Simulation summary

According to r²SCAN, TiVGe₂Si₂ (110) [F222] (6.3 Å thick) (remark: doubtful: it includes the strain energy of another functional's geometry) has a surface energy γ of 1.58 J/m^2.
According to GGA-PBEsol, hcp Co (0001) [P6₃/mmc] (9.9 Å thick) has a surface energy γ of 2.55 J/m^2. Experiment gives Co (β (HCP), P63/mmc) a mean surface energy of 2.1 J/m².
According to DFT-LDA, the (010) surface of NbMo [Cmmm] (11.5 Å film) (remark: doubtful: it includes the strain energy of another functional's geometry) has a surface energy γ of 3.09 J/m^2.
According to revPBE, HfNi₄As₂ (001) [P4₂/mnm] (7.5 Å thick) (remark: doubtful: it includes the strain energy of another functional's geometry) has a surface energy γ of 1.46 J/m^2.
At the MACE-MPA-0 (machine-learned potential) level, tetragonal SrHfO₃ (100) (5.7 Å thick) shows a surface energy γ of 1.04 J/m^2.
According to PET-OMAD-S (machine-learned potential), fcc Pd (111) (13.7 Å thick) has a surface energy γ of 1.55 J/m^2. When Pd (fcc, Fm-3m) is measured, the mean surface energy is 2.1 J/m².
According to PET-OMat-S (machine-learned potential), the (11-20) surface of Mo2Co2NiSi4 [P3m1] (3.7 Å film) has a surface energy γ of 1.73 J/m^2.
According to SevenNet-l3i5 (machine-learned potential), Bi₂O₂Se (101) [I4/mmm] (11.1 Å thick) has a surface energy γ of 0.39 J/m^2.
At the r²SCAN level, PtNiSi₂ (010) [Pmc2₁] (11.6 Å thick) shows a surface energy γ of 2.19 J/m^2.
At the GGA-PBE level, HfSnS₄ (110) [Imma] (10.2 Å thick) (remark: doubtful: it includes the strain energy of another functional's geometry) shows a surface energy γ of 0.32 J/m^2.
According to PET-MAD-S 1.6 (machine-learned potential), YSc₂InN₄ (100) [I4/mmm] (7.0 Å thick) has a surface energy γ of 1.17 J/m^2.
At the GGA-PBE level, PtPdGeSi (100) [Pmn2₁] (5.4 Å thick) shows a surface energy γ of 1.17 J/m^2.
At the PET-OMat-S (machine-learned potential) level, ZnSnBi₂ (11-20) [R3m] (4.6 Å thick) shows a surface energy γ of 0.28 J/m^2.
At the GGA-PBE level, the (010) surface of Na2CdCl4 [Pbam] (11.8 Å film) (remark: doubtful: it includes the strain energy of another functional's geometry) shows a surface energy γ of 0.18 J/m^2.
At the GGA-PBEsol level, beta1-NiZn (110) (9.4 Å thick) shows a surface energy γ of 1.92 J/m^2.
According to RPBE, hcp Zr (10-10) (11.0 Å thick) (remark: doubtful: it includes the strain energy of another functional's geometry) has a surface energy γ of 1.53 J/m^2. Measurements on Zr (α (hcp), P63/mmc) find a mean surface energy of 1.9 J/m².
At the GGA-PBE level, GdAgS₂ (11-20) [R3m] (4.4 Å thick) shows a surface energy γ of 0.40 J/m^2.
According to GGA-PBEsol, rock-salt LaTe (110) [Fm-3m] (11.3 Å thick) has a surface energy γ of 0.82 J/m^2.
According to GGA-PBEsol, BiSeI (010) [Pnma] (8.4 Å thick) (remark: doubtful: it includes the strain energy of another functional's geometry) has a surface energy γ of 0.27 J/m^2.
At the SevenNet-0 (machine-learned potential) level, AuZnGa (10-10) [P-62m] (12.5 Å thick) shows a surface energy γ of 0.57 J/m^2.
At the PET-OMat-S (machine-learned potential) level, Nb₂CN (11-20) [P3m1] (6.5 Å thick) shows a surface energy γ of 1.43 J/m^2.
At the GGA-PBEsol level, the (101) surface of theta-Al2Cu [I4/mcm] (11.3 Å film) shows a surface energy γ of 1.34 J/m^2.
According to r2SCAN+rVV10, TiAl₂ (001) [I4₁/amd] (6.1 Å thick) (remark: doubtful: it includes the strain energy of another functional's geometry) has a surface energy γ of 1.89 J/m^2.
According to vdW-DF-C09, SrAg₂Si₂ (100) [I4/mmm] (4.4 Å thick) (remark: doubtful: it includes the strain energy of another functional's geometry) has a surface energy γ of 1.33 J/m^2.
According to GGA-PBEsol, ordered InP₀.₅As₀.₅ (11-20) [R3m] (8.5 Å thick) has a surface energy γ of 0.59 J/m^2.
At the PW91 level, zinc-blende GaSb (110) [F-43m] (6.6 Å thick) (remark: doubtful: it includes the strain energy of another functional's geometry) shows a surface energy γ of 0.50 J/m^2.
According to PET-OMat-S (machine-learned potential), InGaNSb (11-20) [P3m1] (3.9 Å thick) has a surface energy γ of 0.13 J/m^2.
At the GGA-PBE level, IrCo₄ (100) [C2/m] (10.9 Å thick) shows a surface energy γ of 2.23 J/m^2.
According to DFT-LDA, CuO (101) [P4₂/mmc] (10.0 Å thick) has a surface energy γ of 0.91 J/m^2.
At the PET-OMat-S (machine-learned potential) level, MnCo₃ (110) [Pmmm] (6.1 Å thick) shows a surface energy γ of 2.21 J/m^2.
According to GGA-PBE, HgTe (100) [I-4m2] (14.7 Å thick) (remark: doubtful: it includes the strain energy of another functional's geometry) has a surface energy γ of 0.01 J/m^2.
At the GGA-PBE level, alpha-Al₂O₃ (10-11) [R-3c] (9.9 Å thick) shows a surface energy γ of 2.04 J/m^2. In experiments on Al2O3 (R-3c), the mean surface energy is 1 J/m² (from equilibrium with liquid nickel, sessile drop).